First-principles data

Crystal & Symmetry & System & Functional & Density of states within about 0.4 eV of the Fermi level [states/eV per atom] \\
\hline
BaPd2Al3 & P6/mmm, #191 & silver at the palladium position, 1 of 12 replaced & vdW-DF-C09 & 0.589 \\